DFT results

Nb$_{2}$TaMoSe$_{8}$ [Pmm2, No. 25] by r²SCAN+D3(BJ) → density of states within about 0.4 eV of the Fermi level 0.581 states/eV per atom
W$_{2}$SnS$_{6}$ [P3m1, No. 156], biaxially strained by -2% in the (0001) plane by vdW-DF2 → calculated band gap 0.00 eV
SrZn$_{5}$Se$_{6}$ [C2/m, No. 12] by HSE12 → calculated smallest direct gap 2.343 eV
C$_{6}$H$_{16}$O$_{14}$ [P$\bar{1}$, No. 2], under an applied pressure of 2 GPa by GW (G₀W₀@HSE06) → calculated band gap 8.60 eV
DyRuNi [Imma], -3.6% biaxial strain in the (100) plane, other dimensions held by PBEsol (remark: doubtful: the cells may be in different spin or electronic states, so their differences needn't come from the stated change) → density of states within about 0.2 eV of the Fermi level 2.670 states/eV per atom, spin polarisation near the Fermi level -72.65 %, largest spin moment on one atom 4.722 μB, energy relative to the unstrained cell 48.82 meV/atom
Li4NpO5 [I4/m] by PBEsol → formation energy -2.43 eV/atom
MoPd$_{2}$ [Fmmm, No. 69], lattice fixed to that of CrPd$_{2}$ by r2SCAN → calculated band gap 0.00 eV
Ni$_{3}$CuAl$_{2}$ [P3m1, No. 156], biaxially strained by +1.2% in the (11$\bar{2}$0) plane by MACE-MPA-0 (machine-learned potential) → energy relative to the unstrained cell 2.850 meV/atom, mean in-plane stress, positive in tension 3.092 GPa
Ni$_{3}$Au [P6$_{3}$/mmc, No. 194] by LDA (remark: doubtful: it includes the strain energy of another functional's geometry) → formation energy 0.15 eV/atom
MgAu$_{2}$In [Fm$\bar{3}$m, No. 225] by r2SCAN → formation energy -0.41 eV/atom
C$_{24}$H$_{15}$PF$_{6}$O$_{8}$S$_{8}$ [P$\bar{1}$, No. 2] by HISS+SOC → calculated band gap 0.21 eV
Ir6Al5Si [Cmmm] by PBEsol → density of states within about 0.4 eV of the Fermi level 0.473 states/eV per atom
Au$_{6}$Cu$_{2}$Zn [Fmmm, No. 69] by PET-OMat-S (machine-learned potential) → lowest optical phonon at the zone centre (negative if imaginary) 54.10 cm⁻¹
PbZrP$_{2}$O$_{8}$ [C2/m, No. 12] by rSCAN (remark: doubtful) → electron effective mass 1.84 m_e
Ru2CoAl [P4/mmm] by r2SCAN → volume 13.0 Å³/atom
Ac$_{2}$SeTeH$_{2}$ [P$\bar{3}$m1, No. 164] by r2SCAN → formation energy -1.62 eV/atom
BaHgSb2 [P4/nmm] by HSE06 (remark: doubtful: it includes the strain energy of another functional's geometry) → formation energy -0.61 eV/atom
Pb$_{2}$ZnO$_{2}$Cl$_{2}$ [C2/m, No. 12], biaxially strained by +1.5% in the (001) plane by rev-vdW-DF2 → energy relative to the unstrained cell 2.485 meV/atom, mean in-plane stress, positive in tension 1.402 GPa
TiAu$_{2}$Zn [P4/mmm, No. 123], lattice fixed to that of TiAu$_{2}$Al by r²SCAN-L → calculated band gap 0.00 eV
nickel [Pm$\bar{3}$n, No. 223] by PBEsol+DMFT → largest lasting moment of a d shell in the paramagnet 0.382 μB, largest instantaneous moment of a d shell 1.041 μB, mass enhancement of the quasiparticles 2.510
La$_{2}$Co$_{2}$O$_{5}$ [Pbam, No. 55] by HSE06 → largest spin moment on one atom 2.715 μB
BiAsSe$_{3}$ [R3m, No. 160] by MGGAC → electron effective mass 0.27 m_e
Ni$_{5}$B$_{2}$ [Cmmm, No. 65], FM state by HSE06 → density of states within about 0.4 eV of the Fermi level 0.251 states/eV per atom, spin polarisation near the Fermi level -16.26 %, largest spin moment on one atom 0.983 μB
Fe$_{13}$Ga$_{3}$ [Amm2, No. 38] by TASK → density of states within about 0.4 eV of the Fermi level 0.478 states/eV per atom, spin polarisation near the Fermi level -46.10 %, largest spin moment on one atom 2.862 μB
Cu6SnO8 [Fm-3m], at 6 GPa by MACE-MPA-0 (machine-learned potential) → volume 12.8 Å³/atom
CdSnO3 [R-3], on the lattice of MgSnO3 by DD-RSH-CAM → calculated band gap 4.61 eV [observed: unstrained CdSnO3 (ilmenite, R-3): band gap 3.07 eV]
In5GaSb6 [P3m1], at 8 GPa by r2SCAN → lattice constant a 4.369 Å, lattice constant c 21.75 Å, density 6.349 g/cm³, mean distance to the nearest neighbour 2.675 Å, shortest distance from Ga to its first shell of neighbours 2.571 Å, longest distance from Ga to its first shell of neighbours 2.628 Å
MgHg$_{3}$S$_{2}$Se$_{2}$ [R3m, No. 160], lattice fixed to that of MgCd$_{3}$S$_{2}$Se$_{2}$ by PBEsol → mean distance to the nearest neighbour 2.546 Å, mean distance from the Hg site to its 4 nearest neighbours 2.587 Å
Ti5Al2C2N [R-3m] by r²SCAN+rVV10 (remark: doubtful: it includes the strain energy of another functional's geometry) → formation energy -1.09 eV/atom
C$_{6}$H$_{9}$FO$_{4}$ [P2$_{1}$2$_{1}$2$_{1}$, No. 19], under an applied pressure of 2 GPa by PET-MAD-S 1.6+D3(BJ) (machine-learned potential) (remark: without LO-TO splitting) → highest zone-center phonon 3376 cm-1
RhSnTe [P21/c] by r²SCAN+rVV10 → calculated band gap 0.24 eV
Ti$_{3}$Co$_{3}$Ge$_{2}$Si [P$\bar{6}$2m, No. 189] by SCAN → magnetic moment 0.15 μB/atom